DFT results

r2SCAN+rVV10 gives a cluster of 4 Co atoms on the bare TaC(100) surface (lowest flat-lying form) a shortest Co-Co distance in the cluster of 2.47 angstrom, a shortest distance to a surface C atom of 1.88 angstrom, a Bader charge transfer from the cluster to the support (positive when the cluster loses electrons) of 0.09 e, a Hirshfeld net spin population N↑ − N↓ of the cluster of 7.6 Bohr magnetons and a cluster/support interaction energy with the isolated cluster kept at its adsorbed geometry (positive for attraction) of 9.27 eV.
r2SCAN+rVV10 predicts that a cluster of 3 Co atoms on graphene (lowest flat-lying form) has a shortest Co-Co distance in the cluster of 2.30 angstrom, a shortest distance to a surface C atom of 2.09 angstrom, a Bader charge transfer from the cluster to the support (positive when the cluster loses electrons) of 0.99 e, a Hirshfeld net spin population N↑ − N↓ of the cluster of 5.9 Bohr magnetons and a cluster/support interaction energy with the isolated cluster kept at its adsorbed geometry (positive for attraction) of 1.32 eV.
r2SCAN+rVV10 predicts that Co 4-atom cluster supported on TiN(111) with a complete NH layer occupying the next layer of N sites (lowest heaped or upright form) (remark: an idealized termination) has a shortest Co-Co distance in the cluster of 2.45 angstrom, a shortest distance to a surface N atom of 1.89 angstrom, a Bader charge transfer from the cluster to the support (positive when the cluster loses electrons) of 1.04 e, a Hirshfeld net spin population N↑ − N↓ of the cluster of 2.9 Bohr magnetons and a cluster/support interaction energy with the isolated cluster kept at its adsorbed geometry (positive for attraction) of 5.40 eV.
r2SCAN+rVV10 predicts that a cluster of 3 Co atoms on the bare InP(110) surface (lowest form found, including any reaction with the surface) (remark: an atom lies within the surface; it reacts with the surface, and a lower structure may well be missing) has a shortest Co-Co distance in the cluster of 2.49 angstrom, a shortest distance to a surface P atom of 2.14 angstrom, a Bader charge transfer from the cluster to the support (positive when the cluster loses electrons) of 0.50 e, a Hirshfeld net spin population N↑ − N↓ of the cluster of 3.0 Bohr magnetons and a cluster/support interaction energy with the isolated cluster kept at its adsorbed geometry (positive for attraction) of 8.03 eV.
r2SCAN+rVV10 predicts that a cluster of 6 Co atoms on the bare MgO(100) surface (lowest heaped or upright form) has a shortest Co-Co distance in the cluster of 2.17 angstrom, a shortest distance to a surface O atom of 1.91 angstrom, a Bader charge transfer from the cluster to the support (positive when the cluster loses electrons) of -0.34 e, a Hirshfeld net spin population N↑ − N↓ of the cluster of 12.0 Bohr magnetons and a cluster/support interaction energy with the isolated cluster kept at its adsorbed geometry (positive for attraction) of 4.12 eV.
r2SCAN+rVV10 predicts that a cluster of 3 cobalt atoms on the (101) face of α-cristobalite SiO2 bearing 4.9 silicon-bound CH3 groups per square nanometer (lowest heaped or upright form) has a shortest Co-Co distance in the cluster of 2.25 angstrom, a shortest distance to a surface O atom of 2.04 angstrom, a Bader charge transfer from the cluster to the support (positive when the cluster loses electrons) of 0.06 e, a Hirshfeld net spin population N↑ − N↓ of the cluster of 6.8 Bohr magnetons and a cluster/support interaction energy with the isolated cluster kept at its adsorbed geometry (positive for attraction) of 0.99 eV.
DFT (PBEsol) predicts that Co_6 on clean distorted-cubic TaN(100) (lowest heaped or upright form) (remark: the program warned about an electronic state; a soft, vacancy-free slab, unlike the real crystal) has a shortest Co-Co distance in the cluster of 2.27 angstrom, a shortest distance to a surface N atom of 1.85 angstrom, a Bader charge transfer from the cluster to the support (positive when the cluster loses electrons) of -0.69 e, a Hirshfeld net spin population N↑ − N↓ of the cluster of 7.2 Bohr magnetons and a cluster/support interaction energy with the isolated cluster kept at its adsorbed geometry (positive for attraction) of 11.10 eV.
r2SCAN+rVV10 gives a 3-atom Co cluster on monolayer WS2 (lowest heaped or upright form) a shortest Co-Co distance in the cluster of 2.27 angstrom, a shortest distance to a surface S atom of 2.07 angstrom, a Bader charge transfer from the cluster to the support (positive when the cluster loses electrons) of 0.77 e, a Hirshfeld net spin population N↑ − N↓ of the cluster of 5.0 Bohr magnetons and a cluster/support interaction energy with the isolated cluster kept at its adsorbed geometry (positive for attraction) of 3.35 eV.
r2SCAN+rVV10 predicts that a 6-atom Co cluster on Mo(110) (lowest flat-lying form) (remark: its magnetic state differs between methods) has a shortest Co-Co distance in the cluster of 2.38 angstrom, a shortest distance to a surface Mo atom of 2.42 angstrom, a Bader charge transfer from the cluster to the support (positive when the cluster loses electrons) of -1.11 e, a Hirshfeld net spin population N↑ − N↓ of the cluster of 11.8 Bohr magnetons and a cluster/support interaction energy with the isolated cluster kept at its adsorbed geometry (positive for attraction) of 16.63 eV.
r2SCAN+rVV10 gives 3-atom Co nucleus on an Ir(111) substrate (lowest flat-lying form) a shortest Co-Co distance in the cluster of 2.49 angstrom, a shortest distance to a surface Ir atom of 2.44 angstrom, a Bader charge transfer from the cluster to the support (positive when the cluster loses electrons) of 1.07 e, a Hirshfeld net spin population N↑ − N↓ of the cluster of 6.6 Bohr magnetons and a cluster/support interaction energy with the isolated cluster kept at its adsorbed geometry (positive for attraction) of 8.77 eV.
r2SCAN+rVV10 predicts that a cluster of 6 Co atoms on the bare GaN(10-10) surface (lowest flat-lying form) (remark: the flat form isn't level) has a shortest Co-Co distance in the cluster of 2.16 angstrom, a shortest distance to a surface N atom of 1.89 angstrom, a Bader charge transfer from the cluster to the support (positive when the cluster loses electrons) of 0.85 e, a Hirshfeld net spin population N↑ − N↓ of the cluster of 12.2 Bohr magnetons and a cluster/support interaction energy with the isolated cluster kept at its adsorbed geometry (positive for attraction) of 9.44 eV.
DFT (PBEsol) gives a cluster of 4 Co atoms on the bare RuO2(110) surface (lowest flat-lying form) (remark: the slab's magnetism may be an artefact) a shortest Co-Co distance in the cluster of 2.18 angstrom, a shortest distance to a surface O atom of 1.85 angstrom, a Bader charge transfer from the cluster to the support (positive when the cluster loses electrons) of 1.92 e, a Hirshfeld net spin population N↑ − N↓ of the cluster of 7.8 Bohr magnetons and a cluster/support interaction energy with the isolated cluster kept at its adsorbed geometry (positive for attraction) of 9.30 eV.
r2SCAN+rVV10 gives Co_5 on clean W-terminated WC(0001) (lowest flat-lying form) a shortest Co-Co distance in the cluster of 2.49 angstrom, a shortest distance to a surface W atom of 2.41 angstrom, a Bader charge transfer from the cluster to the support (positive when the cluster loses electrons) of -1.07 e, a Hirshfeld net spin population N↑ − N↓ of the cluster of 8.9 Bohr magnetons and a cluster/support interaction energy with the isolated cluster kept at its adsorbed geometry (positive for attraction) of 14.06 eV.